CsRb3Na2O6 (Pmm2); r²SCAN; theoretical density 3.578 g cm⁻³; mean nearest-neighbour distance 2.087 angstrom; a-axis lattice constant 3.886 angstrom; unit cell dimension b 6.029 angstrom; length of lattice vector c 21.05 angstrom; average nearest-neighbor distance around Cs (CN = 6) 2.877 angstrom
HfSnS2Se2 (P3m1), neutral S vacancy (next to 3 Hf), 24-atom cell; r²SCAN (remark: doubtful: the moment doesn't fit the electron count, so bands are partly filled on this k-mesh); total spin moment m$_s$ of the cell 1.607 μB; largest single-site spin moment (m$_{max}$) 0.227 μB
PdNiGeSi (Pmc2$_1$); RPBE; DOS within ~0.2 eV of E$_F$ 0.246 states/eV per atom
Sn5S7Se3 (Cm), sheet, 1 layer; optB88-vdW (remark: doubtful); valence band maximum below the vacuum level 6.62 eV